First-principles data

PET-MAD-S 1.6 (machine-learned potential) predicts that tetragonal Ca2Ir3As4 in P4mm, No. 99 (uniaxially strained by -1.5% along [001]) has a volume of 18.9 Å3/atom.
r2SCAN meta-GGA gives rhombohedral InGaAl5Sb7 in R3m, No. 160 a volume of 30.2 Å3/atom.
HSE06 hybrid DFT gives Ag4CuAuNb2Te8 in I-4m2 (at 1.5 GPa) a volume of 30.4 Å3/atom.
SevenNet-l3i5 (machine-learned potential) gives orthorhombic Mg3GaSn4 in Pmmm, No. 47 a volume of 24.3 Å3/atom.
DFT (PBEsol) predicts that monoclinic La2Au2CuPt3 in Cm, No. 8 (+2.4% (001) biaxial strain) has a volume of 20.1 Å3/atom.
DFT (PBEsol) gives TaP in P-62m a volume of 17.5 Å3/atom.
r²SCAN+D3(BJ)+SOC gives trigonal Ag2Al3 in P-3m1, No. 164 a volume of 17.3 Å3/atom.
DFT (PBEsol) gives WMn2Ge in P4/mmm (+2.25% biaxial strain in the (001) plane) a volume of 12.8 Å3/atom.
vdW-DF3-opt2 predicts that hexagonal Y3Sc3RhPbSi in P-6, No. 174 has a volume of 23.4 Å3/atom.
MACE-MPA-0 (machine-learned potential) predicts that hexagonal Ni6CuGe in P-6m2, No. 187 (uniaxially strained by +2% along [1-100]) has a volume of 11.3 Å3/atom.
MACE-MPA-0 (machine-learned potential) predicts that monoclinic LiZr3O6 in Cm, No. 8 has a volume of 12.9 Å3/atom.
r2SCAN meta-GGA predicts that Ta9Cu in Cmmm has a volume of 17.5 Å3/atom.